MgZnSe₂ in I4̄2d, selenium antisite on the zinc site by r2SCAN+rVV10 with HSE06 band edges (remark: further charges may be stable) => double donor level (+1/+2) above Ev 0.33 eV, double donor level (+1/+2) below Ec 2.73 eV, donor level (0/+1) above Ev 0.77 eV, donor level (0/+1) below Ec 2.29 eV, transition level (-2/0) above Ev 2.04 eV, transition level (-2/0) below Ec 1.02 eV